- 3L-WSe₂ with AbA/CaC/AbA stacking order, stacking read from the bottom up, capitals denote anions, perpendicular displacement field D/ε0, positive from bottom to top, ions clamped: DFT (LDA) (remark: not checked against measurements) out-of-plane electronic polarisability per unit area over ε_0 (gradient of the potential step against field) 16.86 Å